Calculated properties

compound; symmetry; case; functional; lowest optical-branch frequency at the BZ center (negative for an imaginary mode) [cm^-1]
tetragonal ZrO₂; #137; +1% axial strain in the [001] direction; PBEsol; 105.8
tetragonal Cs₂CuAsF₆; #123; -; SevenNet-0 (machine-learned potential); -448.4